First-principles data

[HSE06] elemental silicon (Si), complex formed by a substitutional Sb dopant and a vacancy (Sb_Si–Va_Si), charge 0, spin 1/2, about Cs symmetry, nucleus: Si with 4 Si at 2.35 to 2.36 Å, 3.83 Å from the atom with the most spin, mean of 2 alike (remark: the ground state is unsure): N↑ − N↓ in the atom's Voronoi cell = 0.035 electrons, spin-up minus spin-down s occupation in the atom's PAW sphere = 0.003 electrons, integrated p spin density inside the atomic PAW sphere = 0.013 electrons, d-projected spin magnetization within the atom's PAW sphere = 0.001 electrons